Calculated properties

r²SCAN+U predicts that Sr₃NiO₄ (strontium nickel oxide) in Pmmm, orthorhombic has a net moment of 0.00 μB per atom. r2SCAN meta-GGA predicts that Mn9Ga4Al3 in P4/mmm has an energy of formation of -0.24 eV per atom. r²SCAN+rVV10 gives YAl₃S₆ (yttrium aluminum sulfide) in Cc, monoclinic a net moment of 0.00 μB per atom. DFT (PBEsol) predicts that Fe₃Ni₃C (iron nickel carbide) in Pbcm, orthorhombic has an energy of formation of 0.09 eV per atom. r2SCAN meta-GGA predicts that SrCrSnAs₂ (strontium chromium tin arsenide) in Pbcm, orthorhombic (remark: the magnetic order is undecided) has a largest atomic moment of 3.06 μB, a magnetisation of 0.29 T, a size of the spin polarisation at Fermi level of 43 % and a lead of parallel spins over the best other order of 0.0 meV per magnetic atom. r²SCAN+U predicts that dicalcium cuprate in Immm, orthorhombic has a density of 4.27 g/cm³ and an energy above competing phases of -4 meV/atom. Experimentally, it has a density of 4.21 g/cm³ (single crystal, X-ray density). r2SCAN meta-GGA predicts that Fe₇Si (iron silicide) in Pm3̄, cubic has a density of 7.37 g/cm³, an energy above competing phases of 79 meV/atom, a cohesive energy of 4.71 eV/atom and a states at Fermi level of 0.64 per eV per atom. Measurements on Fe7Si (phase not stated) find a density of 7.49 g/cm³ (initial density of shock-wave samples). r2SCAN meta-GGA predicts that Cu₃NiAl₄Se₈ (copper nickel aluminum selenide) in P4̄, tetragonal has an energy of formation of -0.71 eV per atom. r2SCAN meta-GGA gives PtBe in P4/mmm a shear modulus of 95 GPa and a Young's modulus of 250 GPa. r²SCAN+rVV10 gives KNaSe₂ (potassium sodium selenide) in P4̄2₁m, tetragonal an energy of formation of -0.93 eV per atom. HSE06 hybrid DFT gives LiNi₃O₄ (lithium nickel oxide) in Cmmm, orthorhombic (remark: the magnetic order is undecided) a net moment of 0.12 μB per atom. r²SCAN+rVV10 gives BaZrSeS₂ in Pnma, orthorhombic a shear modulus of 34 GPa and a Young's modulus of 86 GPa. r²SCAN+rVV10 predicts that AgMoPO4F2 in P-1 (remark: the magnetic order is undecided) has a largest atomic moment of 0.63 μB, a magnetisation of 0.00 T, a size of the spin polarisation at Fermi level of 0.00 % and a lead of parallel spins over the best other order of -1 meV per magnetic atom. r²SCAN+U+rVV10 gives Ruddlesden–Popper SrTb₂Fe₂O₇ (remark: 4f moments left out) a net moment of 0.00 μB per atom. r2SCAN meta-GGA gives Ni₃AlSi₂ (nickel aluminum silicide) in P6/mmm, hexagonal a density of 5.59 g/cm³, an energy above competing phases of 49 meV/atom, a cohesive energy of 4.98 eV/atom and a states at Fermi level of 0.29 per eV per atom. r2SCAN meta-GGA predicts that Y₂AlSi₂ (yttrium aluminum silicide) in Immm, orthorhombic has a computed band gap of 0.00 eV.